We ran optPBE-vdW on triclinic Bi5 O8 S1 Sb1 in P1, #1 (remark: doubtful: the cell and its end members may not have kept one structure) and found that its ΔE_mix vs. R-3 Bi6O8S and R-3 Sb6O8S is 0.175 meV/atom.